Calculated properties

| Compound | Symmetry | System | Functional | Remark | Result |
|---|---|---|---|---|---|
| a-InGaZnO (In:Ga:Zn = 3:1:2) | - | In atom (bonded to 5 O; 2.58 Å from the defect) at an O vacancy (charge +2; the missing O was bonded to 3 In; nearest metals In at 2.5 Å, In at 2.6 Å, In at 3.0 Å, Zn at 3.2 Å and Zn at 3.4 Å) | HSE06 on r2SCAN geometries | such values missed their lab check, which had only other elements; a learned potential made the glass | quadrupole coupling C_Q of ¹¹⁵In -203 MHz |
| adsorbed Al monomer on compressively strained Ti(0001) (1.5%, biaxial) | - | - | r2SCAN+rVV10 | not checked against measurements | hopping diffusion barrier in the easiest direction 0.086 eV |
| boron- and lutetium-codoped wurtzite AlN, with 16.7% and 16.7% of cation sites occupied, respectively | - | 0 GPa, one Al32B8Lu8N48 quasirandom supercell, spatially uniform +P to −P switching through P6_3/mmc | r2SCAN+rVV10 | - | volume per cation site (at the transition state) 21.22 Å³; c/a ratio (at the transition state) 1.378; computed band gap (at the transition state) 2.62 eV |
| ferroelectric orthorhombic (Pca2_1) Hf0.5Zr0.5O2(111) sandwiched between short-circuited Pt(111) electrodes | - | 6 cation planes thick, ordered alloy, fcc Pt strained to fit the film, abrupt single-domain model, polarization counted from cubic fluorite, with 1/2 O removed and 1/2 N added for each outermost cation at its top interface, polarized toward the top interface, planes counted from the interface that the polarization points away from | r2SCAN+rVV10 | not checked against measurements; an electrode reconstructed | density of states at the Fermi level in cation plane 1 0.033 per eV per cation; density of states at the Fermi level in cation plane 2 0.0021 per eV per cation; density of states at the Fermi level in cation plane 3 0.00012 per eV per cation; density of states at the Fermi level in cation plane 4 0.00013 per eV per cation; density of states at the Fermi level in cation plane 5 0.0025 per eV per cation; density of states at the Fermi level in cation plane 6 0.055 per eV per cation |
| iridium | Fm-3m | cleavage along a (111) plane doped with Cu at Ir sites, 3.91 Cu atoms/nm² (1 per 4 primitive surface cells), charge-neutral supercell, cleaved between atomic layers 2.22 Å apart | r2SCAN+rVV10 on r2SCAN geometries | not checked against measurements | change in the rigid work of separation per Cu atom (from the pure crystal's) -0.22 eV; peak traction (in rigid separation, estimated at r2SCAN's peak opening) 42.5 GPa; relative change in the peak traction (from the pure crystal's, estimated at r2SCAN's peak opening) -5.7 % |
| gaseous TiCl4(SMe2) | - | name: tetrachloro(dimethyl sulfide)titanium | G0W0@ωB97X-D3(BJ)//ωB97X-D3(BJ) | not checked against measurements | binding energy of occupied level 7 (counted from the highest, with levels of like energy grouped) 13.0 eV; binding energy of occupied level 8 (counted from the highest, with levels of like energy grouped) 13.7 eV; binding energy of occupied level 9 (counted from the highest, with levels of like energy grouped) 13.8 eV; binding energy of occupied level 10 (counted from the highest, with levels of like energy grouped) 15.2 eV; binding energy of occupied level 11 (counted from the highest, with levels of like energy grouped) 15.6 eV; binding energy of occupied level 12 (counted from the highest, with levels of like energy grouped) 16.2 eV |
| aluminum nitride | - | point defect Mn_Al, M_tot = 3 μ_B at q = +1, M_tot = 4 μ_B at q = 0 | DD-r2SCAN | such values missed their lab check | vertical emission energy if radiative (electron capture at charge +1) 4.17 eV; vertical photoionization energy (electron release from charge 0) 5.76 eV; vertical emission energy if radiative (hole capture at charge 0) 0.88 eV; vertical photoionization energy (hole release from charge +1) 2.47 eV |
| InGaZnO4 in the amorphous state | - | O atom (bonded to 2 In, 1 Ga and 1 Zn; to 1 In and 2 Ga without the defect; 2.39 Å from the defect) at an O vacancy with one H 2.3 Å away (charge -1; as H on metal; the missing O was bonded to 1 In and 2 Ga; the metals nearest to the vacant site are Ga at 1.5 Å, Zn at 1.6 Å, Zn at 2.3 Å, Ga at 2.5 Å and Ga at 3.0 Å) | r2SCAN | such values missed their lab check; a learned potential made the glass; metals trap two of the electrons, and in HSE06 such forms are almost never as stable as charge +1 | quadrupole coupling C_Q of ¹⁷O -3.59 MHz; field-gradient asymmetry η 0.13 |
| rhodium | Fm-3m | cleavage along a (111) plane doped with In at Rh sites, 4.0 In atoms/nm² (1 per 4 primitive surface cells), charge-neutral supercell, cleaved between atomic layers 2.19 Å apart | r2SCAN+rVV10 on r2SCAN geometries | the same calculation in r2SCAN missed its lab check; r2SCAN probably overstates the clean faces' magnetism | change in the relaxed work of separation per In atom (its segregation energy from the crystal to the new surface, negative if it embrittles) -1.20 eV; relative change in the relaxed work of separation (from the pure crystal's) -14.4 % |
| monoclinic HfO2 | P21/c | Si on Hf's site next to Y on Hf's site, charge -1, atom: Si with 4 O at 1.64 to 1.71 Å, part of the defect | r2SCAN | - | Bader charge of Si (ground state) 3.15 e |
| gas-phase N2H4 addition to Mo((CH3)3CN)2(N(CH3)2)2 forming Mo((CH3)3CNH)((CH3)3CN)(N(CH3)2)2(NH2NH) | - | - | transition-state theory with Eckart tunneling on r2SCAN-D4//ωB97X-D3(BJ) | not checked against measurements; may be far slower at low pressure | log10 of the rate constant in cm³ molecule⁻¹ s⁻¹ (100 °C, high-pressure limit) -26.9; log10 of the rate constant in cm³ molecule⁻¹ s⁻¹ (200 °C, high-pressure limit) -24.7; log10 of the rate constant in cm³ molecule⁻¹ s⁻¹ (300 °C, high-pressure limit) -23.1; log10 of the rate constant in cm³ molecule⁻¹ s⁻¹ (400 °C, high-pressure limit) -21.9 |
| amorphous Si2N2O with 1.7 NH2, 3.4 OH and 3.4 NH per nm² | - | reaction NH2* + MeOH → OMe* + NH3 (surface group's replacement), cell area 1.18 nm² | transition-state theory on rev-vdW-DF2//r2SCAN+rVV10 | not checked against measurements; its edge-sharing tetrahedra may be unusually reactive; one patch of a glass that a learned potential made | log10 of the rate of crossing the barrier in s⁻¹ (from the gas at 1 Torr, per free site, 100 °C) -2.7; log10 of the rate of crossing the barrier in s⁻¹ (from the gas at 1 Torr, per free site, 200 °C) -1.9; log10 of the rate of crossing the barrier in s⁻¹ (from the gas at 1 Torr, per free site, 300 °C) -1.4; log10 of the rate of crossing the barrier in s⁻¹ (from the gas at 1 Torr, per free site, 400 °C) -1.0 |
| HfZrO4 | Pc | Sc on Hf's site next to Sr on Hf's site, polar orthorhombic phase, Hf and Zr in alternate (001) planes, charge 0, spin 1/2, about C1 symmetry | PBEsol on HSE06 geometries | a lower, rearranged state exists | net spin on all the Hf atoms -0.01 electrons; net spin on all the O atoms 0.99 electrons; net spin on all the Sc atoms 0.00 electrons; net spin on all the Sr atoms 0.02 electrons; net spin on all the Zr atoms 0.00 electrons |
| V_O in a-In-Ga-Zn-O (In:Ga:Zn = 1:1:4) | - | 156-atom supercell, sample 4, EF at the CBM, referenced to ½O2 | HSE06 | a learned potential made the glass; not checked against measurements | formation energy at the most stable site (charge +2) 2.46 eV |
| H-saturated Si(100)-2×1 (two H per dimer, one on each Si) | - | band of the antisymmetric deformation of CH3 bonded to N (mixed with the antisymmetric deformation of CH3 bonded to C; the lower in wavenumber of 2 such; one mode per cell) at the reacting site after the step Si-H* + Hf(NEtMe)4 → Si-NEtMe* + HfH(NEtMe)3, 1.2 nm² surface cell | rev-vdW-DF2 | not checked against measurements; the product may have lower forms | infrared intensity (per cell, field normal to the surface) 0.5 km/mol |
| β-Si3N4(0001) with 6.0 NH2 and 6.0 NH per nm² | - | band of the rock of CH3 bonded to C (mixed with the rock of CH3 bonded to N; one mode per cell) at the reacting site after the step N-Hf(NH2)(NEtMe)2* + NH3 → N-Hf(NH2)2(NEtMe)* + HNEtMe (earlier: Hf(NEtMe)4 binds at N-H and loses NEtMe as HNEtMe, then NH3 replaces the grafted group's NEtMe with NH2, releasing HNEtMe), 1.5 nm² cell | PBEsol | not checked against measurements; the product may have lower forms; rough, from few k-points | infrared intensity (per cell, summed over both in-plane directions) 13 km/mol |